Simulation summary

Crystal  System  Theory  Remark  Result
bare (111)-oriented aluminum surface  surface Al atom (bonded to 9 Al, and to O of the adsorbate; level with the adsorbate-free surface's top heavy atom; one of 2 alike) beside reacted NO (split into N (on Al) and O (on Al)), surface coverage 0.91 nm⁻²  r2SCAN ΔSCF on r2SCAN+rVV10 geometries  its lab check passed, but had no case like this; other products may be lower  EB(Al 2p3/2) (EF = 0, calibrated to one experimental line) 73.06 eV; Al 2p3/2 chemical shift referenced to the substrate's own Al 2p3/2 line 0.41 eV; initial-state term of ΔEB(Al 2p3/2) relative to the substrate line 0.32 eV; relaxation contribution to the Al 2p3/2 chemical shift with respect to the substrate peak 0.09 eV
bare α-Al2O3(0001)  surface Al atom (bonded to 3 O, and to I of the adsorbate; 0.4 Å above the adsorbate-free surface's top heavy atom; one of 3 alike) beside intact adsorbed TiI4, coverage 0.73 per nm²  r2SCAN ΔSCF on r2SCAN+rVV10 geometries  its lab check passed, but had no case like this; partly dissociated, with a bond stretched by over 18%; its calibration, in a metal, may not carry over; at best metastable, as a reacted form is lower  EB(Al 2p3/2) (adsorbate-free surface E_vac = 0, calibrated to one experimental line) 78.74 eV
clean AlN(10-10)  surface Al atom (bonded to 3 N, and to Ru of the adsorbate; 0.3 Å above the adsorbate-free surface's top heavy atom) beside intact adsorbed Ru(EtCp)2, surface coverage 0.59 nm⁻²  r2SCAN ΔSCF on r2SCAN+rVV10 geometries  its lab check passed, but had no case like this; partly dissociated, with a bond stretched by over 18%; its calibration, in a metal, may not carry over  EB(Al 2p3/2) (adsorbate-free surface E_vac = 0, calibrated to one experimental line) 77.71 eV
bare (110)-oriented tungsten surface  Al atom (bonded to 3 C, and to 3 W of the surface) of intact adsorbed AlMe3, surface coverage 0.88 nm⁻²  r2SCAN ΔSCF on r2SCAN+rVV10 geometries  its lab check passed, but had no case like this; its calibration, in a metal, may not carry over; at best metastable, as a reacted form is lower  EB(Al 2p3/2) (EF = 0, calibrated to one experimental line) 72.16 eV
OH-terminated α-cristobalite SiO2(101) bearing 4.9 single Si–OH groups per square nanometer  Al atom (in C4H10AlO3; bonded to O and C, and to 2 O of the surface) of the adsorbed product of the step O-AlEt2* + O3 → O-AlEt(OOOEt)* (earlier: AlEt3 monomer binds at O-H and loses Et as C2H6), surface coverage 0.61 nm⁻²  PBEsol ΔSCF on r2SCAN+rVV10 geometries  its lab check passed, but had no case like this; its calibration, in a metal, may not carry over; the product may have lower forms  EB(Al 2p3/2) (adsorbate-free surface E_vac = 0, calibrated to one experimental line) 79.27 eV